DFT results

formula	symmetry	case	theory	result	measured
FeAs	P4/nmm	-	r²SCAN	net moment 0.00 μB/atom	-
CaPt5	P6/mmm	-	r²SCAN	energy of formation -0.59 eV/atom	-
Al2S3	Cc	-	HSE06+D3	theoretical least direct gap 4.02 eV; density 2.42 g/cm³	Al2S3 (P61): band gap 4.1 eV; Al2S3 (wurtzite, P63mc): density 2.55 g/cm³
Cs2F	P63/mmc	-	HSE	theoretical band gap 0.00 eV	-
HfSi2N4	R-3m	-	r²SCAN	density 6.17 g/cm³; cohesive energy 6.24 eV/atom	-
Sc2W5B7	Cmcm	-	r²SCAN	density 12.00 g/cm³; energy above competing phases 92 meV/atom; cohesive energy 7.03 eV/atom; states at Fermi level 0.26 per eV per atom	-
Li2CaAl4Te8	P-4	-	HSE	theoretical band gap 2.73 eV	-
Ta5W4C10	P-1	-	r²SCAN	net moment 0.00 μB/atom	-
scheelite-type YVO4	I41/a	-	r2SCAN+U	energy of formation -3.20 eV/atom	-
Ge2SiO6	P42/mnm	(101) surface	r²SCAN	surface energy 1.41 J/m2	-
Sr2Ca3SF8	P-3m1	-	r²SCAN	volume 15.9 Å³/atom	-
Bi2Zn13SnO8F24	P2/m	-	r2SCAN+rVV10	energy of formation -2.28 eV/atom	-
Gd12V11O36	P-1	-	r²SCAN	largest atomic moment 6.85 μB; magnetisation 1.11 T; lead of parallel spins over the best other order -20 meV per magnetic atom	-
NbMoInB2	Cmcm	-	r2SCAN+rVV10	energy of formation -0.54 eV/atom	-
NbFe2Ni8Ga5	P4/mmm	(110) surface	learned potential, on a structure that it relaxed and DFT didn't	adsorption energy of H by a learned potential, on a structure that it relaxed and DFT didn't -0.73 eV; adsorption energy of N by a learned potential, on a structure that it relaxed and DFT didn't -0.71 eV; adsorption energy of NH2 by a learned potential, on a structure that it relaxed and DFT didn't -0.94 eV	-
Sc2MoSi2	P4/mbm	-	r²SCAN	volume 17.2 Å³/atom	-
YCuO3	Pbcm	no spin	r²SCAN	volume 12.1 Å³/atom	-
Mg3Mo7O24	P21	-	r2SCAN+U	energy of formation -2.11 eV/atom	-
Th2O2S	P-3m1	(01-15) surface	r²SCAN	work function 1.95 eV	-
NaLiZnB2O5	P-1	-	r²SCAN	net moment 0.00 μB/atom	-
Co8Pt3	C2/m	-	r²SCAN	energy of formation -0.07 eV/atom	-
Zn2(NH2)F3	Amm2	-	r²SCAN	density 3.91 g/cm³; energy above competing phases 30 meV/atom; cohesive energy 3.48 eV/atom	-
Ce4FeCo3Si4	P-42m	(001) surface	r²SCAN	surface energy 0.55 J/m2	-
Sr2Pa2O7	Fd-3m	-	r2SCAN+rVV10	volume 16.4 Å³/atom	-